With rev-vdW-DF2, we obtain for the reaction Hf(cyclo[CCHCHCHCH])Cl* → HfCl* + cyclo[CCHCHCHCH]* on Hf/N-terminated HfN(100) (remark: the saddle is mainly another motion than the bond's breaking) a Hf-C distance in the transition state (breaking bond) of 3.77 Å, a magnitude of the transition state's imaginary frequency (rigid slab) of 49 cm-1, a net Bader charge on the adsorbate in the transition state of -1.04 e and a zero-point correction to the forward barrier of -0.08 eV.